monoclinic HfO2 (P21/c), Au on Hf's site, charge -3, Au relaxed off the site, like an interstitial beside a vacancy / r²SCAN / on-site force constant of Au along the softest direction: 4.8 eV/Å² / intermediate principal on-site spring constant k_mid of gold: 8.0 eV/Å² / largest eigenvalue of the on-site force-constant matrix of Au: 33.4 eV/Å²
amorphous SiO2 surface at a coverage of 4.1 OH per nm², C atom (in C6H16NSi; bonded to 3 H and Si; one of 2 alike) of the adsorbed product of the step O-H* + SiMe3(NEt2) → O-SiMe2(NEt2)* + CH4, θ = 0.69 nm⁻² / HSE06 ΔSCF on r2SCAN+rVV10 geometries (remark: not checked against measurements; one small patch, and a learned potential made the glass; the surface is metastable, as it has a lower form; the product may have lower forms) / core-level C 1s binding-energy shift (relative to C bonded to 3 H and Si in gaseous SiMe3(NEt2)): 0.20 eV